Al2Zn2Sm(100) [I4/mmm, tetragonal], slab thickness = 4.1 Å by PBEsol (remark: not the ground state) → work function 3.84 eV
Sc6As2S(110) [C2/m, monoclinic], slab thickness = 3.5 Å by r2SCAN → work function 2.94 eV